Simulation summary

Ba4Y4Sb3As (Amm2) by vdW-DF-C09 -> DOS near EF (about ±0.4 eV) 1.133 states/eV per atom
Pt4 S1 Se9 V1 (P3m1), neutral platinum-site vacancy (site 3 of 4), 45-atom cell by vdW-DF-C09 -> DOS near EF (about ±0.4 eV) 0.457 states/eV per atom, spin polarisation near the Fermi level 34.14 %, net magnetic moment of the simulation cell (spin only) 3.733 μ_B, largest local magnetic moment (spin contribution) 1.597 μ_B
N1 Zr4 (Pm-3m), oxygen-on-nitrogen substitution, 1 in 8 by OFR2 -> DOS near EF (about ±0.4 eV) 0.851 states/eV per atom
Pd2 Pt1 Zr1 (P4/mmm), neutral palladium antisite on the zirconium site, 32-atom cell by r2SCAN+SOC (remark: doubtful: the average over energy may be far from the value at the Fermi level itself, and can even change the other way) -> DOS near EF (about ±0.4 eV) 0.404 states/eV per atom
Mn1 N1 Ni2 Pt1 (P4/mmm), iron-on-manganese substitution, 1 in 8 by r2SCAN meta-GGA -> DOS near EF (about ±0.4 eV) 0.725 states/eV per atom, spin polarisation near the Fermi level -27.08 %, net magnetic moment of the simulation cell (spin only) 6.075 μ_B, largest local magnetic moment (spin contribution) 3.285 μ_B
Al1 C2 Mg1 V4 (P-6m2) by v2-sregTM -> DOS near EF (about ±0.4 eV) 0.636 states/eV per atom
Al9 Pd2 Sr3 (Immm), tin-on-aluminum substitution (4-fold site), 11.1% Sn by DFT-LDA -> DOS near EF (about ±0.4 eV) 0.416 states/eV per atom
Ga1 S3 Te4 Y8 (R-3m), neutral nitrogen interstitial defect, 32-atom cell by r2SCAN+SOC -> DOS near EF (about ±0.4 eV) 0.358 states/eV per atom
WInOBr4 (P-1) by rev-vdW-DF2 (remark: doubtful: it relaxed to a cell whose proportions differ from the given one's by over 8%) -> DOS near EF (about ±0.4 eV) 0.560 states/eV per atom
Ag3 Hf2 Pt2 Sc1 (Amm2) by rev-vdW-DF2 -> DOS near EF (about ±0.4 eV) 0.535 states/eV per atom
Mg7 Sc1 (I4/mmm), neutral scandium-site vacancy, 72-atom cell by DFT (PBEsol) -> DOS near EF (about ±0.4 eV) 0.560 states/eV per atom
Al3 Ir2 Pt1 (P4/mmm) by rVV10 -> DOS near EF (about ±0.4 eV) 0.217 states/eV per atom
HfNiGe (Pnma) by DFT (PBEsol) -> DOS near EF (about ±0.4 eV) 0.397 states/eV per atom
TiNb6Ga (Amm2) by r2SCAN meta-GGA -> DOS near EF (about ±0.4 eV) 0.999 states/eV per atom
Cu11 Sb3 (Pm), neutral antimony-site vacancy (site 2 of 3), 28-atom cell by DFT-LDA -> DOS near EF (about ±0.4 eV) 0.310 states/eV per atom
C2 Sc3 (R-3c), hafnium-on-scandium substitution, 1 in 18 by r2SCAN meta-GGA (remark: doubtful: the cells may differ in a second way, such as a distortion that only some of them made, so their differences needn't come from the stated change) -> DOS near EF (about ±0.4 eV) 0.592 states/eV per atom